r2SCAN with spin–orbit coupling gives ZrAl3-type Pd3In (I4/mmm) (geometry optimized at the r²SCAN level) a Fermi velocity averaged over the Fermi surface of 6.28 ×10⁵ m/s.
a collision-limit estimate on ωB97M(2)//PBE0-D3(BJ) with Lindemann falloff gives the gas-phase reaction CH2CHCCH → CH2CCCH + H (remark: not checked against measurements) a decadic logarithm of the maximum rate coefficient in s⁻¹ at 300 °C in 100 Pa of N2 of -21.7.
r²SCAN predicts that B on Si's site next to interstitial H in alpha-quartz SiO2 (P3221) (charge 0, C1 symmetry, local vibrational mode: the highest of 7, mainly a stretch of O-H) has a harm. freq. of 3719 1/cm, a harmonic frequency with the defect's H replaced by D of 2708 1/cm and a ¹⁸O-labelled mode wavenumber in the harmonic approximation (label replacing one ¹⁶O at 0.97 Å from the H of the defect) of 3707 1/cm.
rev-vdW-DF2//r2SCAN+rVV10 gives the reaction In(hfac)2* + F* + Hhfac(g) → In(hfac)3* + HF(g) at a top In atom (originally bonded to 3 O and 3 F) on In2O3(111) (bixbyite, Ia-3, fluorinated surface, 3.4 F/nm²) (periodic surface cell, 1.78 nm² in area) (remark: not checked against measurements; a state may be metastable) a ΔE_uptake of the ligand of 1.01 eV.
rev-vdW-DF2 predicts that an ordered monolayer of the carboxylic acid C5H10O2 (R-COOH → RCOO* + H*, R = butyl, H* on a surface anion) on pristine Cu2O(111) (3.23 molecules/nm², 1 per cell) (remark: this kind of calculation missed its lab check; such tilts were far too large; a non-stoichiometric surface may be more stable; includes a rearrangement of the surface) has a chain tilt angle from the surface normal of 73 °.
r2SCAN+rVV10 on rev-vdW-DF2 geometries predicts that an ordered monolayer of the thiol C12H26S (R-SH → RS* + ½ H2, R = dodecyl) on pristine (111) facet of Au (4.58 molecules/nm², 1 per cell) (remark: this kind of calculation missed its lab check; without the metal adatoms that real thiolates bind; such changes were mostly too negative; without the herringbone reconstruction) has a Φ_coated − Φ_uncoated of -1.32 eV.
PBE0-D3(BJ)/SMD//B3LYP-D4 with 12 explicit outer waters predicts that the aqueous half-reaction [SnF3(OH)(H2O)2] + 2 e⁻ ⇌ [SnF3(OH)]²⁻ + 2 H2O (remark: the method's mean absolute error on like measurements is 0.19 V) has a standard reduction potential on the SHE scale of -0.13 V.
r2SCAN ΔSCF on r2SCAN+rVV10 geometries predicts that a Cl atom (in Cl3Hf; bonded to Hf; accepting an H bond from O; one of 3 alike) of the adsorbed product of the step O-H* + HfCl4 → O-HfCl3* + HCl on hydroxylated MgO(111) (13.1 bridging OH/nm²) (coverage = 1.09/nm2) (remark: not checked against measurements; the product may have lower forms) has a Cl 2p3/2 core-level shift (CLS) from the line of Cl bound to Hf in gas-phase HfCl4 of -4.80 eV, a ΔBE_initial(Cl 2p3/2) vs. Cl bonded to Hf in HfCl4(g) of -3.98 eV and a Cl 2p3/2 core-level shift minus its initial-state part, relative to Cl bonded to Hf in gas-phase HfCl4 of -0.82 eV.